With r2SCAN (our DFT code, four layers), we obtain for O_ads on Co/Ru(0001) capped with one monolayer of Tc an incremental adsorption energy of O from 1/2 to 1 ML coverage of -3.20 eV.
With DFT-r2SCAN, we obtain for a Σ5(210) grain boundary in Mo with O in hole 2 a ΔE_seg per defect of -2.42 eV and an excess volume of 0.507 angstrom.
With r2SCAN (VASP, relaxed, arrangements: 3, test path: True), we obtain for Si hopping along O-Si⁴⁺-O at a Si(001)/SiO2 interface, model A (around 18: Si-O-Si 144° and 154°) at +0.7% strain a migration barrier height ΔEm of 1.96 eV.
With HSE06 (our DFT code, unrelaxed), we obtain for the Al-for-Si substitution at plane 2, site 3 (4-fold coordinated by Si) in a-Ni0.50Si0.50-on-Si contact sample 4 a dopant segregation energy referenced to the bulk of -0.15 eV and a change in n-type Schottky barrier height of 0.313 eV.
With DFT-r2SCAN, we obtain for the Σ5(310) symmetric tilt grain boundary in Mo with S on the large-volume substitutional site a ΔE_seg per defect of -2.44 eV, a boundary energy γ of -0.65 J/m² and an excess volume of 1.07 angstrom.
Calculations on O2 on the (111) face of rhodium with 3/8 of a monolayer of O adatoms at sites neighboring the pair with BEEF-vdW (VASP, free layers: 2, k points: 12, layers: 4) yield a dissociation barrier of O2 of 0.34 eV, an E_ads(O2, dissociative) of -1.79 eV and an initial work function before O2 adsorbs of 6.29 eV.
Calculations on P for Si in the film (site 9, with 6 Ti and 3 Si as neighbours) at a contact of amorphous Ti0.50Si0.50 on Si, sample 1 with DFT-r2SCAN yield a ΔV (doped − undoped) of -0.0684 Å³, an energy remaining after the dopant is removed of 0.0011 eV and an absolute residual ΔV after dopant removal of 0.18 Å³.
Calculations on oxygen on a monolayer of Pt on Ag on Pd(111) with BEEF-vdW (VASP, spin orbit: False) yield an O chemisorption energy at 1/4 ML of -0.95 eV and a perpendicular stretch frequency ν⊥ of O adatoms at 1/4 ML of 447 cm-1.